Within r2SCAN+rVV10, tetragonal Cs$_2$KSbS$_4$ (I-42m, No. 121) is found to have a calculated band gap of 2.68 eV.
brannerite CdV$_2$O$_6$ was studied in HSE, where its calculated band gap equals 3.62 eV.
CsSbAsF7 (P1) was studied in an optimally tuned hybrid with spin-orbit coupling, where its calculated band gap equals 8.15 eV.
Within HSE, ZnGa2GeO6 (R3) is found to have a calculated band gap of 4.27 eV.